Calculated properties

MoSi2 (molybdenum disilicide) [I4/mmm, #139], brittle cleavage along a (001) sheet of As solutes occupying Si lattice sites, C11b structure, As sheet of 2.44 nm⁻² or 1 per 4 primitive surface cells, uncharged cell, fracture plane between atomic layers spaced 1.33 Å, Si outermost on each face; RPBE on rescaled r2SCAN geometries (remark: not checked against measurements); change in the work of rigid separation from the pure host value, per arsenic atom: -1.54 eV; maximum traction under rigid separation (estimated at the r2SCAN peak-traction opening): 29.4 GPa; peak traction change Δσ_max/σ_max,0 relative to the pure crystal (estimated at the r²SCAN peak opening): -8.6 %
HfO2 on InGaZn4O7 (both amorphous), O atom (bonded to 1 H at 0.98 Å, 2 Zn at 1.96 to 2.05 Å and 1 Hf at 2.31 Å; bonded to the added H; 0.8 Å into the amorphous InGaZn4O7 from the interface) at an O vacancy with added 2 H (charge +4; 0.5 Å into the amorphous InGaZn4O7 from the interface) in a stack; r2SCAN ΔSCF on HSE06 geometries (remark: atoms' shifts narrowly missed their lab check; one small model of the interface; includes a wider rearrangement of the stack; an unsure alignment; atoms move off their sites; the passivant doesn't stay bonded at the defect; the defect has rebonded away from its first site); oxygen 1s binding energy minus its average over the interior of the amorphous InGaZn4O7 lacking the defect: 2.20 eV
CoSi (cobalt monosilicide) [P213, #198], B20 structure, shear on the (001) plane in the [100] direction, all other stress components relaxed to zero; DFT-r2SCAN; volumetric strain at a shear strain of 1.4%: 0.0 %; volumetric strain at a shear strain of 3.5%: 0.1 %; volumetric strain at a shear strain of 7%: 0.3 %; volumetric strain at a shear strain of 10.5%: 0.5 %; volumetric strain at a shear strain of 14%: 1.0 %; volumetric strain at a shear strain of 17.5%: 1.5 %
a-In–Ga–Zn–O with cation ratio In:Ga:Zn = 1:2:1, O atom (bonded to 1 In, 2 Ga and 1 Zn; 3.20 Å from the defect) at interstitial H (charge +1; as a hydroxyl; nearest metals Zn at 2.2 Å, Zn at 2.6 Å, Ga at 2.7 Å, Ga at 2.8 Å and In at 2.9 Å); HSE06 on r2SCAN geometries (remark: such values missed their lab check; a learned potential made the glass); ¹⁷O NMR quadrupolar coupling parameter C_Q: -2.06 MHz
beryllium-doped HfO2 in the polar Pca2_1 phase, Be on 3.12% of cation sites with compensating V_O on 1.56% of O sites, (001) film with ε_xx = ε_yy = -2% in the film plane, one Hf31BeO63 SQS supercell, homogeneous reversal via space group Pbcm, O atoms traversing the cation planes; DFT-r2SCAN (remark: the same calculation in r2SCAN+rVV10 missed its lab check; real films switch at far lower fields); theoretical intrinsic coercivity from the steepest slope of the polarization-reversal path, forward: 21.7 MV/cm; backward intrinsic coercive field (maximum-slope estimate from the switching path): 19.9 MV/cm
ScAl [Pm-3m], interstitial Ar, most stable site, Ar next to 2 Al and 4 Sc, host Al displaced off the lattice sites, Ar taken from Ar gas; r2SCAN+rVV10 on rescaled r2SCAN geometries (remark: not checked against measurements); solution energy E_sol excluding zero-point energy: 7.34 eV; ΔE_sol (with r2SCAN ZPE correction): 7.38 eV
WSi2 (tungsten disilicide) [I4/mmm, #139], yttrium diffusion by exchange with a vacancy, on the W sublattice, in a pair with one W vacancy; optB86b-vdW on r2SCAN geometries (remark: the same calculation in r2SCAN missed its lab check; may not be converged with the cell's size; an upper bound); extrinsic diffusion activation energy (fixed vacancy concentration): 5.51 eV
(101)-oriented alpha-cristobalite SiO2 with 4.9 Q3 Si-OH surface sites per nm², band of the umbrella of CH3 bonded to C (mixed with the bend of CH bonded to two C and Ru; C-C stretch of CH bonded to two C and Ru; 2 modes per cell) at the reacting site before the step O-Ru(EtCp)* + N2H4 → O-Ru(NHNH2)* + EtCpH (earlier: Ru(EtCp)(dmpd) binds at O-H and loses dmpd as Hdmpd; dmpd = 2,4-dimethylpentadienyl), 1.6 nm² supercell; rev-vdW-DF2 (remark: not checked against measurements); surface-normal component of the infrared intensity per cell: 0.2 km/mol
AlP [F-43m]; DFT-r2SCAN; net Bader charge of P on the site with 4 Al nearest neighbors: -2.12 e; net Bader charge of Al on the site with 4 P nearest neighbors: 2.12 e
Ru (ruthenium) [P63/mmc, #194], Mn randomly substituted for Ru, 3.1 per 100 host sites, ferromagnetic initial configuration; r2SCAN on PBEsol geometries (remark: this functional tends to overestimate metals' moments); density of states at the Fermi level: 0.81 states/(eV atom)
oxygen vacancy with H added, close to the interface between Al2O3 and As-terminated In0.5Ga0.5As(001), 2.8 Å into the amorphous Al2O3 from interface 1, the upper (001) face of In0.5Ga0.5As terminated in arsenic, against Al2O3; HISS (remark: one site in one model; shallow levels aren't counted); charge state with the lowest formation energy at every Fermi level in the In0.5Ga0.5As gap: 1 e
hydroxylated monoclinic ZrO2(001), with 7.5 bridging OH per nm², surface O atom (bonded to H and 2 Zr, and to Hf of the adsorbate; 0.2 Å above the adsorbate-free surface's top heavy atom) beside the adsorbed product of the step O-Hf(NMe2)3* + H2O → O-Hf(NMe2)2(OH)* + HNMe2 (earlier: Hf(NMe2)4 binds at O-H and loses NMe2 as HNMe2), coverage 0.93 per nm²; r2SCAN ΔSCF on r2SCAN+rVV10 geometries (remark: its lab check passed, but had no case like this; the product may have lower forms); O 1s binding energy (referenced to the vacuum level of the adsorbate-free surface, calibrated to one measured line): 536.94 eV; XPS chemical shift of O 1s from the substrate component: 1.92 eV; initial-state component of the O 1s binding energy shift with respect to the substrate line: 0.87 eV; final-state contribution to the O 1s core-level shift relative to the substrate peak: 1.05 eV
am-Ta2O5 with a surface OH concentration of 4.7 per nm², surface O atom (bonded to Ta, and to Al of the adsorbate; 0.2 Å below the adsorbate-free surface's top heavy atom) beside the adsorbed product of the step O-H* + O-AlMeCl* → (O)2AlCl* + CH4 (earlier: AlMe2Cl monomer binds at O-H and loses Me as CH4), areal coverage of 0.79 per square nanometer; r2SCAN ΔSCF on r2SCAN+rVV10 geometries (remark: its lab check passed, but had no case like this; one small patch, and a learned potential made the glass; the surface is metastable, as it has a lower form; the product may have lower forms); O 1s binding energy (referenced to the vacuum level of the adsorbate-free surface, calibrated to one measured line): 535.01 eV; XPS chemical shift of O 1s from the substrate component: -0.22 eV; initial-state component of the O 1s binding energy shift with respect to the substrate line: -0.70 eV; final-state contribution to the O 1s core-level shift relative to the substrate peak: 0.48 eV
a shorted capacitor of polar (Pca21) HfO2 (111) between Au(111) electrodes, 6 cation planes thick, fcc Au strained to fit the film, abrupt single-domain model, polarization counted from cubic fluorite, at the interface that the polarization points away from; r2SCAN+rVV10 (remark: not checked against measurements; the electrode is strained by up to 7.7%; an electrode reconstructed); interlayer spacing between the last cation layer of the film and the first electrode layer: 3.67 angstrom; buckling of the interfacial electrode plane: 1.26 angstrom; Q_Bader/A of the electrode's nearer half: 0.62 e/nm²; Bader atomic charge averaged over the film's outermost O atoms: -1.26 e; largest outward offset of the film's O from its terminal cation layer: 1.10 angstrom
fluorinated (010)-oriented beta-phase Ga2O3, fluorine areal density 11.6×10¹⁴ cm⁻², reaction Ga* + 3 F* + en(g) → Ga vacancy + GaF3(en)(g) (en = ethylenediamine) at a top Ga atom (originally bonded to 3 F and 2 O), surface unit cell of 1.37 nm²; r2SCAN+rVV10 (remark: not checked against measurements; the surface is metastable, as it has a lower form); total reaction energy per atom removed: 2.80 eV
thermal ALD of TiSi2 on Si/Ti-terminated C54-TiSi2(131) (axes a < b < c) from Ti(N(CH3)2)3Cp, then SiCl4, then H2, doses: 10 Pa for 2 s then 100 Pa for 10 s then 100 Pa for 10 s, with 5 s purges; a mean-field microkinetic model on r2SCAN+rVV10//rev-vdW-DF2 (worse than guessing on published processes) (remark: this model missed its lab check; the precursor already loosens a ligand as it lands; the model has no sink for the precursor's carbon, so any that stays limits growth; saturation is unsure, as dense layers rebuild the surface; no growth of TiSi2, with solid TiN favoured; that may be false, as this functional puts deposition too far uphill); net Si atom uptake per ALD cycle at 200 °C: 0.00 atoms/nm²; net Ti atom uptake per ALD cycle at 200 °C: 0.00 atoms/nm²